Simulation summary

crystal	space group	system	functional	remark	result
non-crystalline InGaZnO₄ carrying 6.9 OH per nm² of surface	-	surface Ga atom (bonded to 4 O, and to N of the adsorbate; 0.8 Å below the adsorbate-free surface's top heavy atom) beside intact adsorbed Zr(NMe2)4, coverage 0.86 per nm²	HSE06 ΔSCF on r²SCAN+rVV10 geometries	its lab check passed, but had no case like this; one small patch, and a learned potential made the glass; the surface is metastable, as it has a lower form; its calibration, in a metal, may not carry over; at best metastable, as a reacted form is lower	binding energy Eb of the gallium 2p3/2 level with respect to the vacuum level of the surface without adsorbates (calibrated to one measured line) 1121.88 eV
prereaction complex for Si(OCH₃)₃(CH₂CH₂CH₃)(g) + SiF(OSiH₃)₃(g) → SiF(OCH₃)₂(CH₂CH₂CH₃)(g) + Si(OCH₃)(OSiH₃)₃(g)	-	singlet; second reactant: a molecular model of a fluoride; surface modeled: silica	PBE0-D3(BJ)//ωB97X-D3(BJ)	not checked against measurements	enthalpy at 298 K with respect to the infinitely separated reactants -31.3 kJ/mol
β-Si₃N₄	P6₃/m, No. 176	carbon–hafnium defect pair (C_Si–Hf_Si), charge -2, C1 symmetry, atom: the defect's C, with 2 N and 1 Si as neighbours	DFT-r2SCAN	-	Einstein frequency along the stiffest axis (all other atoms fixed) 1218 cm⁻¹; Einstein-oscillator wavenumber ν̃_E for one atom vibrating along its second-stiffest axis in an otherwise rigid lattice 983 cm⁻¹; Einstein wavenumber along the softest principal axis (all other atoms fixed) 510 cm⁻¹
thermal ALD of CoSi2 on Si-terminated CoSi2(111) from Co(iPr-amd)2, then Si2H6	-	doses: 10 Pa for 2 s then 100 Pa for 10 s, with 5 s purges, iPr-amd: N,N'-diisopropylacetamidinate	a mean-field microkinetic model on rev-vdW-DF2 (worse than guessing on published processes)	this model missed its lab check; growth from the precursor alone may be false; the precursor already loosens a ligand as it lands; the model has no sink for the precursor's carbon, so any that stays limits growth; saturation is unsure, as dense layers rebuild the surface; no growth of CoSi2, with solid C favoured; that may be false, as this functional puts deposition too far uphill	net Co growth per cycle at 100 °C 0.00 atoms/nm²; net Si growth per cycle at 100 °C 0.00 atoms/nm²
a single Y adatom on monolayer MoS2	-	-	DFT-PBEsol	the same calculation in r2SCAN+rVV10 missed its lab check on metal adatoms	adatom binding energy relative to the free atom (negative = bound) -2.709 eV
surface-bound C₂H₄ on silicon-terminated Mo₅Si₃(110)	-	-	r²SCAN+rVV10//rev-vdW-DF2	the same calculation in rev-vdW-DF2 missed its lab check	Ead (negative = bound) -1.62 eV; formation energy with CH₄(g) and H₂(g) as reference states 1.00 eV
gaseous CHFCl2	-	name: dichlorofluoromethane	B2GP-PLYP-D3(BJ)//ωB97X-D3(BJ)	not checked against measurements	adiabatic electron affinity (anion is a weakly bound complex of fragments) 0.77 eV
SiHF* on Si-terminated TiSi₂(021) (C49 phase, cell with a < c < b)	-	-	optB88-vdW//rev-vdW-DF2	the same calculation in rev-vdW-DF2 missed its lab check	formation energy referenced to gas-phase HF, SiH₄ and H₂ -1.70 eV
cubic NiAl	Pm-3m, No. 221	step along [011] on the Al-terminated (100) surface, unreconstructed, one layer high, from the vicinal (5 -1 1) surface with terraces 10.1 Å wide, third lowest-energy edge termination in PBEsol at midway chemical potentials, whose least coordinated atom is Al with 4 neighbours, with 1 more Al atom per period than the crystal and its terraces would have	LDA on rescaled PBEsol geometries	the same calculation in r2SCAN+rVV10 missed its lab check	step energy per repeat unit at the midpoint of the pure-element chemical potential limits 1302 meV; formation energy per unit length of step edge (chemical potentials centered between the pure-element bounds) 324.6 meV/Å; E_step per period (Ni-rich, μ_Ni = μ of pure Ni) 2012 meV; E_step per period (Al-rich, μ_Al = μ of pure Al) 593 meV
two-Si-backed N dangling-bond trap near the Si₃N₄-on-Si(001) interface	-	0.4 Å into the Si from interface 1, total charge 0, reaction: N• + H2 → N-H + H	HISS	one path at one site in one model; the released atom ends up bonded, not free; the reactants have a lower arrangement; not checked against measurements	formation energy of the initial state from the neutral dangling bond and gas-phase H₂ 0.72 eV
gas-phase dissociative ionization e⁻ + ZnMe(NCO) → ZnMe⁺ + NCO + 2 e⁻	-	-	r²SCAN-D4//ωB97X-D3(BJ)	not checked against measurements	reaction threshold energy from thermochemistry at 0 K 11.91 eV
YAG (Y₃Al₅O₁₂)	-	phosphorus in an interstitial position (Pᵢ)	DFT-HSE06	the guest may have taken a host atom's site	r_min(P–Al), charge state q = -3 2.19 Å
p(2×1)-O/Mo(110) (0.5 ML, threefold hollow)	-	C atom (in C9H17HfN2; bonded to H, 2 C and Hf; one of 5 alike) of reacted HfCp(NMe2)3 (split into C9H17HfN2 (on Mo and O) and C2H6N (on Mo)), coverage 0.89 per nm²	r²SCAN ΔSCF on r²SCAN+rVV10 geometries	its lab check passed, but had no case like this; other products may be lower	C 1s core-electron binding energy (CEBE) from EF on a scale anchored to one measured line 284.80 eV
theta-CuAl₂	-	copper-on-aluminum antisite defect (Cu_Al)	DFT-PBEsol	not checked against measurements	V_rel -4.6 Å3; strain derivative of the formation energy under tensile biaxial strain in the (001) plane 7 meV/%; slope of defect formation energy vs. axial tensile strain, uniaxial stress in the [100] direction 2 meV/%
rock-salt GaN co-doped with 8.33 at.% Zn and 8.33 at.% Zr (cation basis)	-	stress-free, one quasi-random Ga40Zn4Zr4N48 cell	HSE06 on r²SCAN+rVV10 geometries	the same calculation in r2SCAN+rVV10 missed its lab check	energy above the wurtzite phase 749.3 meV per formula unit
4-atom Au cluster on Ru(0001), with a full layer of H in fcc hollows	-	unreacted with the surface	RPBE	the same calculation in r2SCAN+rVV10 missed its lab check	energy of the heaped or upright form less the flat-lying form -0.77 eV
4H-SiC	P6₃mc, No. 186	gadolinium incorporated on the carbon sublattice (Gd_C), on the 2a site with 4 Si neighbours at a mean 1.89 Å	DFT-HSE06	-	r_min(Gd–C), charge state q = +5 2.51 Å; gadolinium displacement from the lattice site in the +5 charge state 1.00 Å; r_min(Gd–C), charge state q = +4 2.49 Å; gadolinium displacement from the lattice site in the +4 charge state 0.99 Å; r_min(Gd–Si), charge state q = +3 2.36 Å; gadolinium displacement from the lattice site in the +3 charge state 1.00 Å
a-SiCN:H with 39 at.% H (modeled as Si₃₆N₂₂C₂₈H₅₄)	-	reaction Si-N + HF → Si-F + H-N of one molecule with one Si-N bond, at one 1.72 Å bond picked as typical, with the attacked Si bonded to 3 N and 1 C, and the leaving N to 1 H and 2 Si at angles of 118° and 128° to the bond	r²SCAN+rVV10	the glass is a bond-switching model; the highest of 3 saddles; a higher saddle may lie on the way	calculated supercell bandgap at the Γ point in the transition state 3.91 eV
pristine Ti(0001) surface	-	etch step ClF3(g) → Cl (on 3 Ti) + 3 F (each on 3 Ti) (ClF3 breaking its Cl-F bond), 1.19 nm² cell	r²SCAN+rVV10	not checked against measurements; no saddle was found; r2SCAN+rVV10's magnetism here may be an artefact	ETS − EIS 0.00 eV
LaClBr⁺ formation from gas-phase LaCl₂Br (e⁻ + LaCl₂Br → LaClBr⁺ + Cl + 2e⁻)	-	-	B2GP-PLYP-D3(BJ)//ωB97X-D3(BJ)	not checked against measurements	reaction threshold energy from thermochemistry at 0 K 11.18 eV
free pair of neutral phosphorus and copper atoms	-	lowest electronic state found, relative to the separate atoms	scalar-relativistic CCSD(T)	not checked against measurements	potential energy of interaction with the atoms 1.1 Å apart 35.25 eV; potential energy of interaction with the atoms 1.2 Å apart 21.98 eV; potential energy of interaction with the atoms 1.3 Å apart 13.39 eV; potential energy of interaction with the atoms 1.4 Å apart 7.682 eV; potential energy of interaction with the atoms 1.5 Å apart 3.883 eV; potential energy of interaction with the atoms 1.6 Å apart 1.405 eV
zinc-blende BP	F-43m, No. 216	lanthanum incorporated on the boron sublattice (La_B)	DFT-r2SCAN	-	net atomic charge of La from Bader analysis, defect charge state +1 1.45 e; net atomic charge of La from Bader analysis, defect charge state 0 1.43 e
LuOCl → LuCl + O (gas phase)	-	-	B2GP-PLYP-D3(BJ)//ωB97X-D3(BJ)	not checked against measurements	0 K bond dissociation energy 5.49 eV
a-InGaZnO (In:Ga:Zn = 1:1:2)	-	O atom (bonded to 2 In, 1 Ga and 1 Zn; 3.23 Å from the defect) at interstitial H (charge +1; as a hydroxyl; nearest metals Ga at 2.4 Å, Zn at 2.6 Å, Zn at 2.8 Å, Ga at 2.8 Å and In at 3.0 Å)	DFT-r2SCAN	not checked against measurements; a learned potential made the glass; without the cell's charged background, about 0.2 eV higher per unit of positive charge; with the core hole its sign may differ	initial-state O 1s core-level shift (CLS) from the mean O binding energy in the defect-free film -0.04 eV; initial-state ΔBE(O 1s) vs. the same atom without the defect 0.24 eV
α-Al₂O₃	-	carbon–hydrogen defect pair (C_Al–Hᵢ), charge -1, spin 1/2, about C1 symmetry, nucleus: Al with 6 O at 1.84 to 2.13 Å, 3.08 Å from the atom with the most spin	DD-PBE0 on HSE06 geometries	this charge is never the stable one; the isotropic part lacks core polarization	a_iso(²⁷Al) 10.9 MHz; axial part b of the aluminum-27 hyperfine interaction (A∥ = A_iso + 2b) 1.38 MHz
a-InGaZnO (In:Ga:Zn = 2:3:1)	-	Ga atom (with a share of the trapped electrons; neighbours O at 1.88, 1.89, 1.96 and 2.02 Å; nearest metal In at 2.63 Å; 1.99 Å from the defect) at an O vacancy (charge 0; the missing O was bonded to 1 In and 2 Ga; nearest metals In at 1.4 Å, Ga at 2.0 Å, Ga at 2.5 Å, Zn at 3.5 Å and Ga at 3.5 Å)	DFT-r2SCAN	such values missed their lab check; a learned potential made the glass; the sign means little, as η is near 1	⁷¹Ga NMR quadrupolar coupling parameter C_Q 10.8 MHz; ηQ 0.96
regular O site near the interface between amorphous InGaZnO₄ and amorphous Al₂O₃ on top of it	-	3.9 Å into the amorphous InGaZnO4 from interface 2, total charge +1, reaction: O-H → H on another O, sought towards the channel's middle	DFT-r2SCAN	one path at one site in one model; may include a change elsewhere in the stack; the reactants have a lower arrangement; the products have a lower arrangement; only H's modes are counted, with one too many at the saddle; not checked against measurements	zero-point energy correction to the forward activation energy, with hydrogen -0.079 eV; zero-point energy of the transition state minus that of the reactant state, with deuterium -0.056 eV; zero-point energy correction to the reverse barrier for hydrogen -0.090 eV; zero-point shift of the backward barrier, ²H -0.064 eV; reaction-energy shift from zero-point motion for ¹H 0.011 eV; change in reaction energy due to zero-point energy, deuterated 0.008 eV
pristine W(110)	-	tetraisopropoxohafnium adsorbed on a full inhibitor layer of acetylacetone (enol) (bound by Hacac → C5H7O2* + ½ H2; 2.7 per nm²), less one molecule per cell,, 1.48 nm² cell	transition-state theory on r²SCAN+rVV10	not checked against measurements; with estimated vibrations	activation energy of non-dissociative desorption at 250 °C (Arrhenius) 1.43 eV; log10(ν_des / s⁻¹) for desorption of the intact molecule at 250 °C 22.6; lg(k_des/s⁻¹), molecular desorption, T = 150 °C 5.6; lg(k_des/s⁻¹), molecular desorption, T = 250 °C 8.9; lg(k_des/s⁻¹), molecular desorption, T = 350 °C 11.1
organosilicate glass (SiCOH) with one methyl group to three Si (modelled as Si30C10O55H30)	-	reaction Si-CH3 + H2 → Si-H + CH4 of one molecule with one Si-CH3 bond, mean over 3 typical bonds	r²SCAN+rVV10	this method missed its lab check on reaction energies; the glass is a bond-switching model	energy change on reaction (starting from the free gas and the empty glass, by-product lost to the gas phase, negative if energetically favoured) 0.01 eV
gas-phase dissociation Rh(MeCp) → Rh + MeCp	-	-	ωB97M-V//ωB97X-D3(BJ)	not checked against measurements; a ground state's spin is unsure; an atom's spin-orbit lowering may be too small	0 K bond dissociation energy 3.19 eV
the reaction Rh(C2H5)F* → Rh(C2H5)* + F* on Al/Rh-terminated RhAl(110)	-	-	rev-vdW-DF2	-	Rh–F distance in the transition state, breaking bond 2.77 Å; absolute value of the transition-state imaginary frequency, frozen slab 129 cm⁻¹; Q_ads^TS (Bader, net) -1.40 e; zero-point energy correction to the forward activation energy -0.02 eV
pristine Co(0001)	-	reaction [C6H5N]H* + MoO2Cl2 → [C6H5N]MoO2Cl* + HCl at a full inhibitor layer of aniline (bound by aniline → C6H6N* + ½ H2; 2.0 per nm²), 1.47 nm² cell, gas at 10 Pa	transition-state theory on rev-vdW-DF2//r²SCAN+rVV10	not checked against measurements; the separated products may be too high; with estimated vibrations	Arrhenius activation energy of the gaseous product's desorption step, 400 °C 0.30 eV; log10[k_des(product) (s⁻¹)] at 400 °C 12.8